Compound  System  Theory  Lowest principal elastic dipole moment at charge +1 and EF = Ev (positive sign: defect expands the lattice) [eV]  Elastic dipole tensor, middle principal component, q = +1, EF at VBM, positive if the defect expands the lattice [eV]  Largest eigenvalue of the defect force-dipole tensor at charge +1, with the Fermi level at the valence band edge (positive when the defect expands the lattice) [eV]
cubic diamond (carbon)  carbon–sulfur complex (C_i–S_C), most stable configuration of each charge state  DD-r2SCAN  25.3  44.8  76.8